| formula | space group | case | method | remark | result |
|---|---|---|---|---|---|
| Co6LiZnGa4 | I4/mmm | - | r2SCAN meta-GGA | - | transverse speed of sound in a polycrystal 3.378 km/s; elastic Debye temperature 498.0 K |
| Sr2NiPoO6 | C2/m | - | MS0 | - | calculated gap between filled and empty levels 0.000 eV |
| chalcopyrite AgInSe2 | I-42d | Ir substituting for Ag, 1 in 8 | r2SCAN+D3(BJ) | doubtful: the moment doesn't fit the electron count, so bands are partly filled on this k-mesh | net spin moment of the cell 1.111 μB; largest spin moment on one atom 0.599 μB |
| Sr2Pt3AgSn4 | P-4m2 | nickel substituting for platinum (4-fold site), sublattice concentration 1/12 | r2SCAN+rVV10 | - | density of states within about 0.4 eV of the Fermi level 0.436 states/eV per atom |